First-principles data

Q: What does DFT-r2SCAN give for GdCu2In in Fm-3m (remark: metallic, and in good metals electrons carry most of the heat)?
A: The B/G ratio is 2.29, the longitudinal acoustic velocity is 4.00 km/s, the vt is 2.10 km/s, the mean sound velocity vm is 2.35 km/s, the Debye temperature is 266 K and the minimum lattice contribution to the thermal conductivity is 0.66 W/mK.

Q: What does DFT-HSE06 give for Ca3EuI8 in R-3m, No. 166?
A: The calculated E_gap is 3.2 eV.

Task: estimate the r²SCAN with spin–orbit coupling result for Sr2CaSe3 in P-3m1, No. 164.
Answer: ΔSO 0.40 eV, valence-band spin splitting 0.00 meV, VB spin-splitting coefficient α 0.00 eV Å, conduction-electron spin splitting 0.00 meV and spin-splitting coefficient α for conduction electrons 0.00 eV Å

Task: estimate the DFT-HSE06 result for Ra2LaPaO6 in C2/m, No. 12.
Answer: calculated E_gap 5.2 eV

Task: estimate the DFT-HSE06 result for SrTeS3 in Pna21, No. 33.
Answer: calculated min. direct gap 2.01 eV, calculated Eg (with SOC) 1.93 eV and calculated min. direct gap (incl. SOC) 1.93 eV

Q: What does r²SCAN+rVV10 give for C4H4BrCuO4PS in P21/c, No. 14?
A: The mean Br Bader volume is 34.9 Å3.

Q: What does r²SCAN+U give for Ba2Ce2O5 in C2/m?
A: The magnetic moment is 0.0 Bohr magnetons per atom.

Task: estimate the r²SCAN+rVV10 result for C18H18Br2N2 in P21/c.
Answer: hole mass mh at 7 degrees from [101] 5.4 m_0

Task: estimate the r²SCAN+rVV10 result for CsMgSbCl6 in P312.
Answer: electron DOS effective mass 2.1 m_0, effective conduction band density of states (300 K) 7.7e+19 cm^-3, energy separation between the two lowest conduction bands 0.15 eV, hole effective mass 28 m_0, effective hole mass for density of states calculations 25 m_0 and effective density of states at the valence band edge at 300 K 3.1e+21 cm^-3

Q: What does r²SCAN+rVV10 give for Rb3Bi2Cl6F3 in P-3m1, No. 164?
A: The calculated min. direct gap is 3.50 eV and the calculated Eg (with SOC) is 2.70 eV.

Task: estimate the r²SCAN+U shifted to the HSE06 gap result for CaMn2O4 in Pnma, No. 62.
Answer: n(0) 2.28, high-frequency relative permittivity 5.22, optical constant n at 589 nm 2.47, birefringence in the long-wavelength limit 0.227, birefringence at 589 nm 0.353 and direct absorption edge (α = 1 μm⁻¹) 1.65 eV
In experiments on CaMn2O4 (marokite, Pbcm), the refractive index is 2.42 (at 589 nm, middle principal value, approximate).

Q: What does DFT-r2SCAN give for Ca2NiPtSn4 in Amm2, No. 38?
A: The n(Sn 5p) per atom summed over filled states is 3.0 and the mean energy of the filled tin 5p states measured from the Fermi level is -3.28 eV.